First-principles data

We ran DFT (PBEsol) on TaNb2V3N6 [Pm] and found that its formation enthalpy is -1.33 eV per atom.
When VTi3Si4 [Pm] is calculated with WC (remark: doubtful: it includes the strain energy of another functional's geometry), the formation enthalpy is -0.72 eV per atom.
When PdFePt3Ni3 [P-4m2] is calculated with RPBE (remark: doubtful: it includes the strain energy of another functional's geometry), the formation enthalpy is -0.13 eV per atom.
We ran SevenNet-l3i5+D3(BJ) (machine-learned potential) on GaAl3O6 [R3] and found that its formation enthalpy is -2.80 eV per atom.
When a 2D sheet of Ga5SbSe9 is calculated with PET-OMAD-S (machine-learned potential), the formation enthalpy is -0.43 eV per atom.
We ran MACE-MPA-0 (machine-learned potential) on MoVS3Te [Pmn2_1] (remark: doubtful: it includes the strain energy of another functional's geometry) and found that its formation enthalpy is -0.66 eV per atom.
We ran DFT (PBE) on MgZnH2F2 [Cmmm] (remark: doubtful: it includes the strain energy of another functional's geometry) and found that its formation enthalpy is -1.45 eV per atom.
We ran MACE-MPA-0 (machine-learned potential) on In2Ga2SeTe3 [Fmm2] and found that its formation enthalpy is -0.37 eV per atom.
We ran DFT (PBE) on ErCoGe3 [Cmmm] and found that its formation enthalpy is -0.51 eV per atom.
When Cu6InBi [Pmm2] is calculated with PBE+D3 (remark: doubtful: it includes the strain energy of another functional's geometry), the formation enthalpy is 0.07 eV per atom.
When TiNiGeSi [Pmn2_1] is calculated with PET-OMat-S (machine-learned potential), the formation enthalpy is -0.40 eV per atom.
When Ge7S2Se5 [R-3m] is calculated with DFT (PBE), the formation enthalpy is -0.21 eV per atom.
When W3ReS8 [P-6m2] is calculated with DFT (PBE) (remark: doubtful: it includes the strain energy of another functional's geometry), the formation enthalpy is -0.67 eV per atom.
When a 2D sheet of ZrSnS4 is calculated with DFT (PBE), the formation enthalpy is -0.92 eV per atom.
When LiSbS2 [C2/c] is calculated with DFT (PBEsol), the formation enthalpy is -0.74 eV per atom.
When Rb5NaSe3 [P-62m] is calculated with PET-OMAD-S (machine-learned potential), the formation enthalpy is -0.91 eV per atom.